Calculations on Zn on Cu's site next to a vacancy of O in Cu2O (Pn-3m) (charge +1, atom: Zn with 1 O at 1.93 Å and 3 Cu at 2.46 to 2.48 Å, part of the defect) with r2SCAN ΔSCF (remark: such values missed their lab check, which had only other elements) yield an initial-state Zn 2p binding-energy shift with respect to the Zn_Cu defect with charge +1 of -0.20 eV.